First-principles data

Q: What does r2SCAN+rVV10 give for Rh ad-cluster of 6 atoms on Ta(110) (lowest-energy flat-lying configuration)?
A: The minimum intra-cluster Rh-Rh bond length is 2.86 Å, the d_min(Ta_surf) is 2.46 Å, the Bader net charge on the supported cluster (positive = electron-deficient) is -5.06 e, the cluster net spin magnetic moment from Hirshfeld analysis is 0.0 μB and the cluster–substrate binding energy excluding the relaxation of the detached cluster (positive = bound) is 33.66 eV.

Q: What does r2SCAN+rVV10 give for Rh_4/ML-WS₂ (ML = monolayer) (lowest-energy flat-lying configuration)?
A: The minimum intra-cluster Rh-Rh bond length is 2.84 Å, the d_min(S_surf) is 2.12 Å, the Bader net charge on the supported cluster (positive = electron-deficient) is 0.56 e, the cluster net spin magnetic moment from Hirshfeld analysis is 3.0 μB and the cluster–substrate binding energy excluding the relaxation of the detached cluster (positive = bound) is 7.00 eV.

Task: estimate the r2SCAN+rVV10 result for a supported Rh_2 cluster on bare MgO(100) (most stable structure that is 3D or stands on the surface).
Answer: minimum intra-cluster Rh-Rh bond length 2.24 Å, d_min(O_surf) 2.02 Å, Bader net charge on the supported cluster (positive = electron-deficient) -0.23 e, cluster net spin magnetic moment from Hirshfeld analysis 3.9 μB and cluster–substrate binding energy excluding the relaxation of the detached cluster (positive = bound) 1.83 eV

Q: What does r2SCAN+rVV10 give for a supported Rh_3 cluster on bare TaC(100) (most stable structure that is 3D or stands on the surface)?
A: The minimum intra-cluster Rh-Rh bond length is 2.46 Å, the d_min(C_surf) is 1.93 Å, the Bader net charge on the supported cluster (positive = electron-deficient) is -0.93 e, the cluster net spin magnetic moment from Hirshfeld analysis is 1.5 μB and the cluster–substrate binding energy excluding the relaxation of the detached cluster (positive = bound) is 8.14 eV.